Calculated properties

## orthorhombic BMgRh (Pnma, no. 62)
r²SCAN results
phonon-limited resistivity at 300 K along the most conductive direction (r2SCAN): 22.24 micro-ohm cm
ratio of the largest to the smallest principal resistivity calculated with r2SCAN: 1.85
phonon-limited resistivity at 77 K from the Ziman formula (r2SCAN): 3.65 micro-ohm cm
temperature coefficient of the phonon-limited resistivity at 300 K: 0.407 % per K
r2SCAN Drude scattering time τ at 300 K: 10.2 fs
unscreened plasma frequency ω$_{p}$ from the r²SCAN functional: 4.11 eV

## orthorhombic NW$_{7}$ (Amm2, no. 38)
r²SCAN results
phonon-limited resistivity at 300 K along the most conductive direction (r2SCAN): 13.89 micro-ohm cm
ratio of the largest to the smallest principal resistivity calculated with r2SCAN: 2.21
phonon-limited resistivity at 77 K from the Ziman formula (r2SCAN): 2.51 micro-ohm cm
temperature coefficient of the phonon-limited resistivity at 300 K in r2SCAN: 0.380 % per K
r2SCAN Drude scattering time τ at 300 K: 8.3 fs
unscreened plasma frequency ω$_{p}$ from the r²SCAN functional: 5.65 eV

## orthorhombic scandium monocarbide (Pmmn, no. 59)
r²SCAN results
phonon-limited resistivity at 300 K along the most conductive direction (r2SCAN): 51.16 micro-ohm cm
ratio of the largest to the smallest principal resistivity calculated with r2SCAN: 4.21
phonon-limited resistivity at 77 K from the Ziman formula (r2SCAN): 5.26 micro-ohm cm
temperature coefficient of the phonon-limited resistivity at 300 K in r2SCAN: 0.457 % per K
r2SCAN Drude scattering time τ at 300 K: 8.5 fs
unscreened plasma frequency ω$_{p}$ from the r²SCAN functional: 2.66 eV

## W13Mo3 (Amm2)
r²SCAN results
phonon-limited resistivity at 300 K along the most conductive direction (r2SCAN): 6.36 micro-ohm cm

## cubic IrRhSc$_{2}$ (Fm$\bar{3}$m, no. 225)
r²SCAN results
phonon-limited resistivity at 300 K along the most conductive direction (r2SCAN): 4.60 micro-ohm cm
ratio of the largest to the smallest principal resistivity calculated with r2SCAN: 1.00
phonon-limited resistivity at 77 K from the Ziman formula (r2SCAN): 0.64 micro-ohm cm
temperature coefficient of the phonon-limited resistivity at 300 K in r2SCAN: 0.376 % per K
Drude scattering time τ at 300 K: 74.5 fs
unscreened plasma frequency ω$_{p}$ from the r²SCAN functional: 3.78 eV

## cubic GaLi$_{2}$Pd (F$\bar{4}$3m, no. 216)
r²SCAN results
phonon-limited resistivity at 300 K along the most conductive direction (r2SCAN): 8.81 micro-ohm cm
ratio of the largest to the smallest principal resistivity calculated with r2SCAN: 1.00
phonon-limited resistivity at 77 K from the Ziman formula (r2SCAN): 1.46 micro-ohm cm
temperature coefficient of the phonon-limited resistivity at 300 K in r2SCAN: 0.370 % per K
r2SCAN Drude scattering time τ at 300 K: 9.6 fs
unscreened plasma frequency ω$_{p}$ from the r²SCAN functional: 7.60 eV

## orthorhombic C$_{4}$ReSc$_{3}$ (Immm, no. 71)
r²SCAN results
phonon-limited resistivity at 300 K along the most conductive direction (r2SCAN): 17.10 micro-ohm cm
ratio of the largest to the smallest principal resistivity calculated with r2SCAN: 4.79
phonon-limited resistivity at 77 K from the Ziman formula (r2SCAN): 1.86 micro-ohm cm
temperature coefficient of the phonon-limited resistivity at 300 K in r2SCAN: 0.514 % per K
r2SCAN Drude scattering time τ at 300 K: 23.8 fs
unscreened plasma frequency ω$_{p}$ from the r²SCAN functional: 2.47 eV

## MoZn2 (P63/mmc)
r²SCAN results
phonon-limited resistivity at 300 K along the most conductive direction (r2SCAN): 31.19 micro-ohm cm
ratio of the largest to the smallest principal resistivity calculated with r2SCAN: 1.88
phonon-limited resistivity at 77 K from the Ziman formula (r2SCAN): 7.23 micro-ohm cm
temperature coefficient of the phonon-limited resistivity at 300 K in r2SCAN: 0.360 % per K
r2SCAN Drude scattering time τ at 300 K: 8.2 fs
unscreened plasma frequency ω$_{p}$ from the r²SCAN functional: 3.62 eV

## trigonal Hf$_{3}$Os$_{2}$Ru (P$\bar{3}$m1, no. 164)
r²SCAN results
phonon-limited resistivity at 300 K along the most conductive direction (r2SCAN): 4.43 micro-ohm cm
ratio of the largest to the smallest principal resistivity calculated with r2SCAN: 1.00
phonon-limited resistivity at 77 K from the Ziman formula (r2SCAN): 0.63 micro-ohm cm
temperature coefficient of the phonon-limited resistivity at 300 K in r2SCAN: 0.365 % per K
Drude scattering time τ at 300 K: 64.9 fs
unscreened plasma frequency ω$_{p}$ from the r²SCAN functional: 4.12 eV

## tetragonal GeS$_{3}$Sc$_{4}$ (P4/mmm, no. 123)
r²SCAN results
phonon-limited resistivity at 300 K along the most conductive direction (r2SCAN): 36.80 micro-ohm cm
ratio of the largest to the smallest principal resistivity calculated with r2SCAN: 1.11
phonon-limited resistivity at 77 K from the Ziman formula (r2SCAN): 5.69 micro-ohm cm
temperature coefficient of the phonon-limited resistivity at 300 K in r2SCAN: 0.368 % per K
r2SCAN Drude scattering time τ at 300 K: 6.5 fs
unscreened plasma frequency ω$_{p}$ from the r²SCAN functional: 4.37 eV

## ScGa2 (Cmcm)
r²SCAN results
phonon-limited resistivity at 300 K along the most conductive direction (r2SCAN): 20.94 micro-ohm cm
ratio of the largest to the smallest principal resistivity calculated with r2SCAN: 2.05
phonon-limited resistivity at 77 K from the Ziman formula (r2SCAN): 4.20 micro-ohm cm
temperature coefficient of the phonon-limited resistivity at 300 K in r2SCAN: 0.362 % per K
r2SCAN Drude scattering time τ at 300 K: 9.7 fs
unscreened plasma frequency ω$_{p}$ from the r²SCAN functional: 4.37 eV

## HfTaC2 (R-3m)
r²SCAN results
phonon-limited resistivity at 300 K along the most conductive direction (r2SCAN): 15.27 micro-ohm cm
ratio of the largest to the smallest principal resistivity calculated with r2SCAN: 1.11
phonon-limited resistivity at 77 K from the Ziman formula (r2SCAN): 2.03 micro-ohm cm
temperature coefficient of the phonon-limited resistivity at 300 K in r2SCAN: 0.440 % per K
r2SCAN Drude scattering time τ at 300 K: 7.2 fs
unscreened plasma frequency ω$_{p}$ from the r²SCAN functional: 6.45 eV

## tetragonal Dy$_{2}$Ni$_{2}$Sn (P4/mbm, no. 127)
r²SCAN results
phonon-limited resistivity at 300 K along the most conductive direction (r2SCAN): 18.02 micro-ohm cm

## LiIr2As (Fm-3m)
r²SCAN results
phonon-limited resistivity at 300 K along the most conductive direction (r2SCAN): 21.71 micro-ohm cm
ratio of the largest to the smallest principal resistivity calculated with r2SCAN: 1.00
phonon-limited resistivity at 77 K from the Ziman formula (r2SCAN): 3.82 micro-ohm cm
temperature coefficient of the phonon-limited resistivity at 300 K in r2SCAN: 0.358 % per K
r2SCAN Drude scattering time τ at 300 K: 29.2 fs
unscreened plasma frequency ω$_{p}$ from the r²SCAN functional: 2.78 eV

## rhombohedral N$_{6}$Sc$_{8}$Zr (R$\bar{3}$, no. 148)
r²SCAN results
phonon-limited resistivity at 300 K along the most conductive direction (r2SCAN): 17.54 micro-ohm cm

## B4CN2 (Imma)
r²SCAN results
phonon-limited resistivity at 300 K along the most conductive direction (r2SCAN): 3.66 micro-ohm cm
ratio of the largest to the smallest principal resistivity calculated with r2SCAN: 55.46
phonon-limited resistivity at 77 K from the Ziman formula (r2SCAN): 0.05 micro-ohm cm
temperature coefficient of the phonon-limited resistivity at 300 K in r2SCAN: 0.668 % per K
r2SCAN Drude scattering time τ at 300 K: 26.0 fs
unscreened plasma frequency ω$_{p}$ from the r²SCAN functional: 5.82 eV

## cubic Ag$_{3}$Sn (Pm$\bar{3}$m, no. 221)
r²SCAN results
phonon-limited resistivity at 300 K along the most conductive direction (r2SCAN): 8.10 micro-ohm cm
ratio of the largest to the smallest principal resistivity calculated with r2SCAN: 1.00
phonon-limited resistivity at 77 K from the Ziman formula (r2SCAN): 1.76 micro-ohm cm
temperature coefficient of the phonon-limited resistivity at 300 K in r2SCAN: 0.342 % per K
r2SCAN Drude scattering time τ at 300 K: 9.2 fs
unscreened plasma frequency ω$_{p}$ from the r²SCAN functional: 8.10 eV

## cubic CuNiSc$_{2}$ (Fm$\bar{3}$m, no. 225)
r²SCAN results
phonon-limited resistivity at 300 K along the most conductive direction (r2SCAN): 16.39 micro-ohm cm
ratio of the largest to the smallest principal resistivity calculated with r2SCAN: 1.00
phonon-limited resistivity at 77 K from the Ziman formula (r2SCAN): 2.96 micro-ohm cm
temperature coefficient of the phonon-limited resistivity at 300 K in r2SCAN: 0.355 % per K
r2SCAN Drude scattering time τ at 300 K: 9.2 fs
unscreened plasma frequency ω$_{p}$ from the r²SCAN functional: 5.69 eV

## rhombohedral Cu$_{9}$Y$_{2}$Zn$_{8}$ (R$\bar{3}$m, no. 166)
r²SCAN results
phonon-limited resistivity at 300 K along the most conductive direction (r2SCAN): 19.04 micro-ohm cm
ratio of the largest to the smallest principal resistivity calculated with r2SCAN: 1.43
phonon-limited resistivity at 77 K from the Ziman formula (r2SCAN): 4.18 micro-ohm cm
temperature coefficient of the phonon-limited resistivity at 300 K in r2SCAN: 0.354 % per K
Drude scattering time τ at 300 K: 11.6 fs
unscreened plasma frequency ω$_{p}$ from the r²SCAN functional: 4.21 eV

## trigonal Hf$_{3}$O (P$\bar{3}$1m, no. 162)
r²SCAN results
phonon-limited resistivity at 300 K along the most conductive direction (r2SCAN): 27.97 micro-ohm cm
ratio of the largest to the smallest principal resistivity calculated with r2SCAN: 3.33
phonon-limited resistivity at 77 K from the Ziman formula (r2SCAN): 8.62 micro-ohm cm
temperature coefficient of the phonon-limited resistivity at 300 K in r2SCAN: 0.365 % per K
r2SCAN Drude scattering time τ at 300 K: 9.8 fs
unscreened plasma frequency ω$_{p}$ from the r²SCAN functional: 3.09 eV

## Nb2RuB2 (P4/mnc)
r²SCAN results
phonon-limited resistivity at 300 K along the most conductive direction (r2SCAN): 65.80 micro-ohm cm

## Zr2Nb2Zn (I4/mmm)
r²SCAN results
phonon-limited resistivity at 300 K along the most conductive direction (r2SCAN): 36.54 micro-ohm cm
ratio of the largest to the smallest principal resistivity calculated with r2SCAN: 2.71
phonon-limited resistivity at 77 K from the Ziman formula (r2SCAN): 7.72 micro-ohm cm
temperature coefficient of the phonon-limited resistivity at 300 K in r2SCAN: 0.357 % per K
r2SCAN Drude scattering time τ at 300 K: 4.6 fs
unscreened plasma frequency ω$_{p}$ from the r²SCAN functional: 4.78 eV

## cubic MgScZn$_{2}$ (Fm$\bar{3}$m, no. 225)
r²SCAN results
phonon-limited resistivity at 300 K along the most conductive direction (r2SCAN): 9.80 micro-ohm cm
ratio of the largest to the smallest principal resistivity calculated with r2SCAN: 1.00
phonon-limited resistivity at 77 K from the Ziman formula (r2SCAN): 1.57 micro-ohm cm
temperature coefficient of the phonon-limited resistivity at 300 K in r2SCAN: 0.362 % per K
Drude scattering time τ at 300 K: 15.6 fs
unscreened plasma frequency ω$_{p}$ from the r²SCAN functional: 5.67 eV

## cubic BeCa$_{2}$Pd$_{6}$ (Fm$\bar{3}$m, no. 225)
r²SCAN results
phonon-limited resistivity at 300 K along the most conductive direction (r2SCAN): 6.91 micro-ohm cm

## tetragonal Al$_{7}$GeSc$_{3}$Zn (I4/mmm, no. 139)
r²SCAN results
phonon-limited resistivity at 300 K along the most conductive direction (r2SCAN): 14.34 micro-ohm cm